Calculated properties

Zn3MgS4 (P3m1), uniaxial strain ε = -3.6% along [0001] by PBEsol -> strain energy per atom 8.863 meV atom⁻¹, uniaxial stress σ (positive in tension) -3.753 GPa
TaAlBa2O6 (P4/mmm) by HSE06@PBE -> computed bandgap energy 2.80 eV
Cr4La2Sr2O11 (Cmmm) by PBE+U -> E_form -2.91 eV atom⁻¹
PbTiBa2O6 (I4/m), with the lattice vectors of Ba2ZrPbO6 by r²SCAN -> computed bandgap energy 1.37 eV
Ge4Si (I-4m2) by PET-OMat-S (machine-learned potential) -> mean atomic volume 23.1 Å^3/atom
NbPb2AlO6 (I4mm), Amm2 ordered phase, 100% dissimilar pairs by r²SCAN -> E_form -2.36 eV atom⁻¹
Al8GaInP10 (Cm) by PBE+D3(BJ) (remark: doubtful: it includes the strain energy of another functional's geometry) -> E_form -0.54 eV atom⁻¹
Y10Ge3Si3 (P-62m), -2.25% uniaxial strain along [0001] by PBE -> strain energy per atom 4.571 meV atom⁻¹, uniaxial stress σ (positive in tension) -2.599 GPa
MoS2, ultrathin sheet, uniaxial ΔL/L0 = -1.6% along the in-plane direction orthogonal to a shortest lattice vector by PBEsol -> E_vac − E_VBM 5.91 eV
Ti6BC3 (Amm2) by r²SCAN -> mean atomic volume 10.9 Å^3/atom
Al2MgO4 (Imma), (010) biaxial strain, ε = +1.2% by PBE -> maximum distance from O to its first-shell neighbors 2.086 Å, strain perpendicular to the (010) plane -0.619 %
TiMg2GeO6 (R3) by PBE -> harmonic mean of the directional hole effective masses 1.538 m₀